Q: What does DFT (PBEsol) give for a neutral Ga-on-Ag antisite in La2AgGa2 [C2/m] (30-atom cell, from the pure elements)?
A: The ΔE_f is -0.6 eV.

Task: estimate the r2SCAN+rVV10 result for a neutral germanium-on-manganese antisite defect (Ge(Mn)) (next to 8 Mn and 4 Si) in ordered Mn₃Ge₀.₅Si₀.₅ [P4/mmm, no. 123] (32-atom cell, from the pure elements).
Answer: ΔE_f -0.2 eV